Simulation summary

MgVO2 (space group P21/c)
functional: DFT-r2SCAN
net magnetic moment: 0.00 μB/atom

TiSbCO5 (space group C2/m)
functional: r2SCAN+U+rVV10
density: 3.53 g/cm³
energy above competing phases: 84 meV/atom

La2Ge2VN5 (space group P-1)
functional: DFT-r2SCAN
density: 5.67 g/cm³
energy above competing phases: 365 meV/atom
cohesive energy: 5.14 eV/atom

Nb2SiO7 (space group P2/c)
functional: r2SCAN+rVV10
formation energy: -2.92 eV/atom

CaCu2(BO3)2 (space group I-42m)
functional: r2SCAN+U
largest atomic moment: 0.69 μB
magnetisation: 0.00 T
lead of parallel spins over the best other order: -10 meV per magnetic atom

K3HSe2O8 (space group C2/m)
functional: AFQMC on cohesion (against r2SCAN)
correction by AFQMC to the cohesive energy: 0.00 eV per atom

ScSn2SbS6 (space group P1), (010) surface
functional: r2SCAN+rVV10
surface energy: 0.22 J/m2

HgMnF4 (space group I41md)
functional: DFT-r2SCAN
calculated least direct gap: 0.29 eV

Ba2WO3N (space group Immm)
functional: DFT-r2SCAN
largest atomic moment: 0.31 μB
magnetisation: 0.00 T
size of the spin polarisation at Fermi level: 0.00 %
lead of parallel spins over the best other order: -7 meV per magnetic atom

LiTcO4 (space group Cmcm)
functional: DFT-r2SCAN
net magnetic moment: 0.00 μB/atom

YAgTa2Te6 (space group Cm)
functional: r2SCAN+rVV10
volume: 28.3 Å³/atom

La2CuIn3 (space group P6/mmm)
functional: DFT-r2SCAN
volume: 26.8 Å³/atom

Th3Se2S (space group Immm)
functional: DFT-r2SCAN
density: 9.69 g/cm³
energy above competing phases: 8 meV/atom
cohesive energy: 6.13 eV/atom
states at Fermi level: 0.70 per eV per atom

ice XI (H2O)
functional: HSE06+D3
calculated least direct gap: 7.60 eV
density: 1.00 g/cm³
energy above competing phases: -361 meV/atom
measured: density = 0.92 g/cm³ (ice XI (orthorhombic)); H2O (ice, P63/mmc): optical gap = 7.4 eV (ultraviolet absorption edge)

BiOS (space group P2)
functional: r2SCAN+rVV10
volume: 19.6 Å³/atom

K2NiC25N(PF6)F4 (space group P1)
functional: r2SCAN+rVV10
volume: 12.7 Å³/atom

KNiO2 (space group P21/c)
functional: r2SCAN+U
density: 4.61 g/cm³

YGaMoO6 (space group Pc)
functional: DFT-r2SCAN
volume: 11.9 Å³/atom

BiVO4 (space group P6222)
functional: DFT-r2SCAN
net magnetic moment: 0.00 μB/atom

Zr2SnS6 (space group P-3m1)
functional: r2SCAN+rVV10
volume: 22.9 Å³/atom

Ti2SnO6 (space group P21/c)
functional: r2SCAN+rVV10
volume: 10.8 Å³/atom

Sc2Sn (space group I4/mmm)
functional: DFT-r2SCAN
largest atomic moment: 0.29 μB
magnetisation: 0.11 T
size of the spin polarisation at Fermi level: 57 %
lead of parallel spins over the best other order: 4 meV per magnetic atom

Fe3Ga5O12 (space group P-6m2)
functional: DFT-r2SCAN
net magnetic moment: 0.00 μB/atom

TaNiB (space group Pmmn), (102) surface, spin-unpolarized
functional: DFT-r2SCAN
work function: 4.62 eV